DFT results

Compound  Case  Method  Remark  Length of the Rh–H bond [Å]  Shortest Rh–Rh bond [Å]  max. Rh-Rh bond distance [Å]
adsorbate-free Rh (111) facet  surface Rh atom (bonded to H and 9 Rh; level with the adsorbate-free surface's top heavy atom; one of 2 alike) beside reacted SiH2 (split into SiH (on Rh) and H (on Rh)), areal coverage of 1.01 per square nanometer  r²SCAN+rVV10  other products may be lower  1.88  2.64  2.74